Formula, Symmetry, Case, Functional, Remark, Result
Al + Zr system (two neutral atoms in free space), -, "lowest-energy electronic solution found, vs. two non-interacting atoms", scalar-relativistic PBE0, not checked against measurements, interaction energy at a separation of 1.8 Å 3.096 eV; interaction energy at a separation of 2 Å 0.553 eV; interaction energy at a separation of 2.2 Å -1.033 eV; interaction energy at a separation of 2.4 Å -1.798 eV
bare W(110) surface, -, "ordered monolayer of the thiol C12H26S (R-SH → RS* + ½ H2, R = dodecyl)", r2SCAN+rVV10 on rev-vdW-DF2 geometries, "not checked against measurements; a small difference, which magnifies errors", "reaction energy ΔEr per molecule inserted into the monolayer (from 3.54 to 4.04 molecules/nm², negative if downhill) -3.8 eV; reaction energy ΔEr per molecule inserted into the monolayer (from 4.04 to 4.72 molecules/nm², negative if downhill) -3.5 eV"
silicon-rich amorphous SiN:H containing 13 at.% hydrogen (modeled as Si₅₂N₅₆H₁₆), -, "reaction Si-N + NH3 → Si-NH2 + H-N of one molecule with one Si-N bond, at one 1.75 Å bond picked for a low transition state, with the attacked Si bonded to 3 N and 1 Si, and the leaving N to 1 H and 2 Si at angles of 109° and 123° to the bond", r2SCAN+rVV10, the glass is a bond-switching model, zero-point vibrational energy correction for the pre-reactive complex with respect to the separated molecule and glass 0.15 eV
Ru atom occupying an Pd site in amorphous Pd₈₀Si₂₀, -, unweighted average over sites, RPBE on r2SCAN geometries, not checked against measurements; a learned potential made the glass; some hops don't start from their lowest state; some hops differ from the host atom's; only 2 sites gave a value; sites were chosen for an easy hop of the host's atom, "vacancy binding energy, Eb, with a neighbouring Pd vacancy (positive if attractive) -0.16 eV"
bare α-Al2O3(0001), -, "surface Al atom (bonded to 3 O, and to N of the adsorbate; 0.6 Å above the adsorbate-free surface's top heavy atom; one of 2 alike) beside reacted SiMe2(NMe2)2 (split into C4H12NSi (on Al and O) and C2H6N (on Al)), coverage 0.73 per nm²", r2SCAN ΔSCF on r2SCAN+rVV10 geometries, "its lab check passed, but had no case like this; other products may be lower", "aluminum 2p3/2 core-electron binding energy shift (ΔCEBE) from the same level in the substrate -0.80 eV; Al 2p3/2 core-level shift excluding final-state screening, relative to the same line of the substrate -1.04 eV; final-state contribution to the Al 2p3/2 core-level shift relative to the substrate peak 0.24 eV"
gas-phase dissociative ionization e⁻ + B(OEt) → B + OEt⁺ (rearranged) + 2 e⁻, -, -, r2SCAN-D4//ωB97X-D3(BJ), not checked against measurements, "Eth (thermochemical, 0 K) 12.47 eV"
InGaZnO4, P2/m, "S on O's site, with its cations ordered, on the O site with 1 Ga + 3 In neighbours at a mean 2.15 Å, net spin 0 μB at charge +6 and 1 μB at charge +5, in a metastable form at charge +6", r²SCAN, it has rearranged away from the named sites; the same atoms are lower as another defect; one charge is never the lowest (negative U); an unsure charge correction; such values missed their lab check, "lattice relaxation energy in charge state +6, starting from the relaxed structure of charge state +5 1.74 eV; dimensionless Huang–Rhys coupling constant S for the defect relaxing in charge state +6 from its charge +5 geometry 46; effective vibrational energy ħΩ of the charge +6 state along the +6/+5 configuration coordinate 35 meV; effective vibrational energy ħΩ of the charge +5 state along the +6/+5 configuration coordinate 25 meV"
gaseous RuI4⁺, -, "doublet, cation of: ruthenium tetraiodide", ωB97X-D3(BJ), -, zero-point energy EZP 0.087 eV; harmonic wavenumber of the lowest-frequency vibration 46 cm^-1; maximum harmonic vibrational wavenumber 321 cm^-1
SiHCl3 adsorbed on bare monoclinic ZrO2(-111), -, "coverage 0.75 per nm², intact", RPBE-D3//r2SCAN+rVV10, "not checked against measurements; at best metastable, as a reacted form is lower in r2SCAN+rVV10", "adsorption energy, negative when adsorption is favourable -0.98 eV"
gas-phase reaction As(nPr)3 → AsH(nPr)2 + propene, -, -, r2SCAN-D4//PBE0-D3(BJ), not checked against measurements, "ΔH^‡(298 K), single step 241.4 kJ mol⁻¹"
wurtzite-structure Al₀.₆₇Sc₀.₃₃N with 16.7% of its cation sites occupied by La, -, "fully relaxed, single Al₂₄Sc₁₆La₈N₄₈ SQS", r2SCAN+rVV10, -, "average effective coordination number of Al 3.9; d_mean(Al), bond length 1.922 Å; average effective coordination number of Sc 4.1; d_mean(Sc), bond length 2.112 Å; average effective coordination number of La 4.2; d_mean(La), bond length 2.378 Å"
"methylated a-SiO₂ slab modeling SiOCH, bearing 2.8 Si-CH₃ groups and 1.4 OH groups per nm²", -, "reaction Mo(cht)(CO)3 → Mo(cht)(CO)2* + CO (Mo(cht)(CO)3 = tricarbonyl(cycloheptatriene)molybdenum), simulation cell cross-section 1.45 nm²", ωB97M-V//r2SCAN+rVV10, r2SCAN+rVV10 missed its lab check on barriers; one patch of a glass that a learned potential made; the slab may have a lower form, reaction barrier from the adsorbed state 1.60 eV; TS energy relative to separated reactants 0.75 eV
"SiHMe3 adsorbed on Ge(100)-(2×1), with one H on each dimer atom", -, "molecular adsorption, coverage 0.78 nm⁻²", r2SCAN+rVV10, -, slab deformation energy 0.00 eV; ΔE_def of the adsorbate 0.00 eV; interaction energy of the strained adsorbate and surface in the distortion/interaction analysis -0.30 eV; nonlocal correlation contribution to the adsorption energy (dispersion) -0.24 eV
surface reaction CO₂(a) → CO(a) + O(a) on Ru(0001) at a pre-existing CO coverage of 9.8 nm⁻², -, cell cross-section 1.02 nm^2, harmonic transition-state theory on rev-vdW-DF2, "this method missed its lab check on clean surfaces' barriers; the barrier may be too high, as the path starts above the reactants' lowest state", "log₁₀ of the forward rate constant kf (s⁻¹) at 200 °C 4.4; log₁₀ of the forward rate constant kf (s⁻¹) at 300 °C 5.6; log₁₀ of the forward rate constant kf (s⁻¹) at 400 °C 6.5; log10 of the reverse rate constant in s⁻¹ at 300 °C, per site at unit coverages 0.9"
"hydrogenation of the surface acac ligand to Hacac* by NH₃*, leaving NH₂*, on Rh(211)", -, "Hacac: acetylacetone (enol), acac: acetylacetonate", RPBE//rev-vdW-DF2, not checked against measurements, ΔEr (each adsorbed species calculated separately) -0.02 eV
polar Pca2₁ phase of HfO₂ with 3.12 cat.% Cd and compensating vacancies on 1.56% of O sites, -, "fully relaxed, single Hf₃₁CdO₆₃ SQS", r2SCAN+rVV10, -, average Born effective charge of Cd 2.47 e; average Born effective charge of Hf 5.18 e; average Born effective charge of O -2.59 e
appearance of H⁺ from gaseous CH₂SiH₃ under electron impact (co-products: SiH₂CH₂ + 2 e⁻), -, parent molecule: silylmethyl radical, r2SCAN-D4//ωB97X-D3(BJ), not checked against measurements, "Eth (thermochemical, 0 K) 16.12 eV"
gaseous MnMe2⁻, -, "quintet, anion of: dimethylmanganese", ωB97X-D3(BJ), -, r(Mn-C) (center to ligand) 2.096 Å; ∠C–Mn–C 180 deg
gas-phase DEA channel FeI(CO)₃ + e⁻ → FeI(CO)₂⁻ + CO, -, -, PBE0-D3(BJ)//ωB97X-D3(BJ), not checked against measurements; the double hybrid and the other functionals disagree; a ground state's spin is unsure, "Eth (thermochemical, 0 K) -1.26 eV"
ordered Hf₀.₅Zr₀.₅O₂, No. 7, "Al on the Hf site neighboring an O vacancy defect, polar orthorhombic phase, Hf and Zr in alternate (001) planes, charge +2, spin 1/2, on the O site with 2 Hf and 2 Zr at a mean 2.19 Å, about C1 symmetry, nucleus: Zr with 7 O at 2.01 to 2.36 Å, 2.36 Å from the atom with the most spin", DD-PBE0 on HSE06 geometries, the isotropic part lacks core polarization, axial hyperfine parameter b of ⁹¹Zr (defined by A∥ = a + 2b) -0.69 MHz
"Al(CH₃)₂Br adsorbate on Al₃Ti(110), Al-terminated", -, -, r2SCAN+rVV10//rev-vdW-DF2, "the same calculation in rev-vdW-DF2 missed its lab check on binding energies; an adsorbate has partly split; some starts fell apart, so it may be short-lived", "ΔG_ads (harmonic approximation, 200 °C, 10 Pa) 0.11 eV; ΔG_ads (harmonic approximation, 300 °C, 10 Pa) 0.38 eV; ΔG_ads (harmonic approximation, 400 °C, 10 Pa) 0.64 eV"
Fe + Cu system (two neutral atoms in free space), -, "lowest-energy electronic solution found, vs. two non-interacting atoms", scalar-relativistic CCSD(T), not checked against measurements, interaction energy at a separation of 0.25 Å 8051.5 eV; interaction energy at a separation of 0.3 Å 5208.3 eV; interaction energy at a separation of 0.35 Å 3558.3 eV; interaction energy at a separation of 0.4 Å 2484.2 eV; interaction energy at a separation of 0.45 Å 1700.3 eV; interaction energy at a separation of 0.5 Å 1186.6 eV
the gas-phase dissociative electron attachment e⁻ + HNiPr2 → CH3CHNHCH(CH3)2⁻ + CH3, -, parent molecule: diisopropylamine, B2GP-PLYP-D3(BJ)//ωB97X-D3(BJ), not checked against measurements, "Eth (thermochemical, 0 K) 3.76 eV"
SiCl₂N(C(CH₃)(NCH(CH₃)₂))(CH(CH₃)₂)* → SiClN(C(CH₃)(NCH(CH₃)₂))(CH(CH₃)₂)* + Cl* on Si-terminated NiSi₂(111), -, -, RPBE//rev-vdW-DF2, -, activation energy (Ea) relative to the adsorbed reactant state 0.43 eV